First-principles data

r2SCAN with HSE06 band edges predicts that a Ga self-interstitial in luzonite-type InGa₃P₄ (remark: further charges may be stable) has an unpaired electron number in the q = +3 state of 0.00, an unpaired electron number in the q = +2 state of 1 and an unpaired electron number in the q = +1 state of 0.00.